r²SCAN run on monoclinic hafnium dioxide [P21/c], S(O)–Mg(Hf) center (remark: Mg_Hf–S_O(+4) may not be converged) finished: metastable E(+4/+3) - E_VBM = 1.10 eV